Calculated properties

* In1 Sn2 (C2/m): r2SCAN reflectance (450 nm) 88 %, reflectance (550 nm) 87 %, reflectance (633 nm) 86 %, reflectance (650 nm) 86 %